DFT results

* Ca$_{2}$CdIBr$_{5}$ in Cm, under uniaxial strain of -1.2% in the [010] direction: r²SCANh+SOC computed E$_{g}$^dir 3.827 eV
* BaNiO3 in P63mc, -1.5% uniaxial strain along [11-20]: HISS computed E$_{g}$^dir 3.632 eV